Computed values

Task: estimate the r2SCAN with HSE06 band edges result for Ru substituting for Ga (Ru$_{\mathrm{Ga}}$) in CuAu-ordered GaAlAs$_2$ in P-4m2 (alloy with ordered site occupancies, growth conditions best suited to forming the defect, μ_Ru − μ_Ru(elemental) = -0.6 eV, μ_Ga − μ_Ga(elemental) = -0.53 eV) (remark: not checked against measurements).
Answer: formation energy at the VBM for charge state +1 1.73 eV, formation energy at the VBM for charge state 0 2.60 eV, formation energy at the VBM for charge state -1 3.92 eV, formation energy at the VBM for charge state -2 5.66 eV and defect formation energy E^f for a mid-gap Fermi level 2.60 eV

Task: estimate the r2SCAN with HSE06 band edges result for interstitial Si in cubic BAs in F-43m (in the growth that favours it most, with chemical potentials relative to the elements of -0.33 eV for Si) (remark: a lower state may be missing; not checked against measurements).
Answer: formation energy at the VBM for charge state +2 6.46 eV, formation energy at the VBM for charge state +1 7.54 eV, formation energy at the VBM for charge state 0 8.38 eV, formation energy at the VBM for charge state -1 9.89 eV, formation energy at the VBM for charge state -2 12.07 eV and defect formation energy E^f for a mid-gap Fermi level 8.29 eV

Task: estimate the r2SCAN with HSE06 band edges result for Cl substituting for F (Cl$_{\mathrm{F}}$) in cubic CaF$_2$ in Fm-3m (best-case growth conditions for incorporation, μ_Cl = -4.18 eV and μ_F = -6.36 eV with the elemental standard states as zero) (remark: not checked against measurements).
Answer: formation energy at the VBM for charge state +2 -1.75 eV, formation energy at the VBM for charge state +1 -0.22 eV, formation energy at the VBM for charge state 0 1.45 eV and defect formation energy E^f for a mid-gap Fermi level 1.45 eV

Q: What does r2SCAN with HSE06 band edges give for Zn in an interstitial position (Zn$_{\mathrm{i}}$) in β-Si$_3$N$_4$ (under the most favourable growth conditions for the dopant, Δμ_Zn = 0 eV relative to the elemental phase) (remark: a lower state may be missing; an unsure finite-size correction; not checked against measurements)?
A: The formation energy at the VBM for charge state -4 is 26.92 eV.

Q: What does r2SCAN with HSE06 band edges give for B in an interstitial position (B$_{\mathrm{i}}$) in orthorhombic Ta$_3$N$_5$ (with Δμ_B = -1.73 eV relative to the elemental phase) (remark: a lower state may be missing; not checked against measurements)?
A: The formation energy at the VBM for charge state +3 is -3.41 eV, the formation energy at the VBM for charge state -1 is 6.33 eV and the defect formation energy E^f for a mid-gap Fermi level is 0.00 eV.

Q: What does r2SCAN with HSE06 band edges give for S substituting for O (S$_{\mathrm{O}}$) in polar orthorhombic ZrO$_2$ (4a Wyckoff site, 3 Zr + 1 O neighbours at a mean 2.23 Å, growth conditions most favourable to the defect, Δμ_S = -1.89 eV, Δμ_O = -4.68 eV) (remark: not checked against measurements)?
A: The formation energy at the VBM for charge state +3 is -2.18 eV, the formation energy at the VBM for charge state +2 is -1.55 eV, the formation energy at the VBM for charge state +1 is 0.64 eV, the formation energy at the VBM for charge state 0 is 2.18 eV and the defect formation energy E^f for a mid-gap Fermi level is 2.18 eV.

Q: What does r2SCAN with HSE06 band edges give for Mg in an interstitial position (Mg$_{\mathrm{i}}$) in bixbyite In$_2$O$_3$ in Ia-3 (under the most favourable growth conditions for the dopant, Δμ_Mg = -2.87 eV relative to the elemental phase) (remark: a lower state may be missing; not checked against measurements)?
A: The formation energy at the VBM for charge state +2 is -2.97 eV and the defect formation energy E^f for a mid-gap Fermi level is -0.37 eV.

Task: estimate the r2SCAN with HSE06 band edges result for Ru on Al's site in YAl3N4 in Cm (an ordered alloy, on the 2a site with 4 N neighbours at a mean 1.95 Å, in the growth that favours it most, with chemical potentials relative to the elements of 0 eV for Ru and -2.23 eV for Al) (remark: the host itself is unstable; the chemical potentials are unsure; not checked against measurements).
Answer: formation energy at the VBM for charge state +2 0.02 eV, formation energy at the VBM for charge state +1 1.03 eV, formation energy at the VBM for charge state 0 3.05 eV, formation energy at the VBM for charge state -1 5.74 eV, formation energy at the VBM for charge state -2 9.23 eV and formation energy at the VBM for charge state -3 13.14 eV